Calculated properties

Task: estimate the ωB97M-V//r2SCAN+rVV10 result for the reaction Hf* + 4 F* + 4 Zn(C2H5)2(g) → Hf vacancy + Hf(C2H5)4(g) + 4 ZnF(C2H5)(g) at a top Hf atom (originally bonded to 6 F) on HfF4(100) (1.52 nm² cell) (remark: r2SCAN+rVV10 missed its lab check on which materials etch).
Answer: overall reaction energy, normalized per atom removed 8.58 eV